Simulation summary

orthorhombic MgHg3Se3Te in Amm2, No. 38 was studied in GGA-PBEsol (remark: without LO-TO splitting), where its top zone-centre optical mode equals 250 cm^-1.